Computed values

Rb$_{2}$LaBiTe$_{4}$ [P2/m] by mTASK -> CBM effective mass 0.36 m₀
Ca$_{4}$BiTe$_{2}$I [I4/mmm] by DFT (PBEsol) (remark: doubtful) -> CBM effective mass 0.32 m₀
Mg3O2Se [Immm] by HLE17 -> CBM effective mass 0.28 m₀
LaHBrI [R3m] by DFT-LDA -> CBM effective mass 1.06 m₀
RbCd$_{2}$BO$_{3}$BrCl [R3] by r2SCAN meta-GGA -> CBM effective mass 0.50 m₀
Ba2SrNAs [P4/mmm] by HISS+SOC -> CBM effective mass 0.21 m₀
K$_{2}$TlInO$_{4}$ [P2/m] by r2SCAN meta-GGA -> CBM effective mass 0.33 m₀
Hf$_{2}$CN$_{4}$ [P-3m1] by DFT (PBEsol) -> CBM effective mass 1.09 m₀
Cs2CdSe2 [Ibam] by r2SCAN meta-GGA -> CBM effective mass 0.28 m₀
Ba$_{5}$SrTe$_{2}$Se$_{4}$ [C2/m] by DFT-LDA (remark: doubtful) -> CBM effective mass 0.39 m₀
Hf$_{2}$N$_{2}$Te [Immm] by WC (remark: doubtful) -> CBM effective mass 0.33 m₀
Li$_{2}$ZnSiTe$_{4}$ [I-42m] by LAK -> CBM effective mass 0.26 m₀
LaCuSnS$_{3}$ [P2$_{1}$/m] by r2SCAN meta-GGA (remark: doubtful: it relaxed to a cell whose proportions differ from the given one's by over 8%) -> CBM effective mass 0.95 m₀
Ba$_{3}$SrBi$_{2}$O [Immm] by PBEsol+D3 -> CBM effective mass 0.13 m₀
Sr4O2IBr3 [Cm] by WC -> CBM effective mass 0.32 m₀
ZrAuGa [F-43m] by WC -> CBM effective mass 0.37 m₀
PbZn$_{3}$Se$_{3}$Te [P3m1] by DFT-LDA -> CBM effective mass 0.73 m₀
GaAl$_{4}$P$_{3}$As$_{2}$ [R3m] by r2SCAN meta-GGA -> CBM effective mass 0.34 m₀
Zn$_{2}$SiO$_{4}$ [I-42m] by DFT-LDA -> CBM effective mass 0.36 m₀
Cs$_{2}$Ga$_{2}$SeTe$_{3}$ [C2] by r²SCAN+D3(BJ)+SOC -> CBM effective mass 0.47 m₀
RbBaSrO6I [R3] by r2SCAN meta-GGA -> CBM effective mass 0.56 m₀
CuSbS [Pnma] by HSE06 hybrid DFT -> CBM effective mass 0.42 m₀
Ba$_{4}$LiAg$_{3}$P$_{4}$ [Imm2] by AM05 (remark: doubtful) -> CBM effective mass 0.43 m₀
Hg$_{3}$Mg$_{5}$S$_{5}$Se$_{3}$ [P3m1] by r2SCAN meta-GGA -> CBM effective mass 0.14 m₀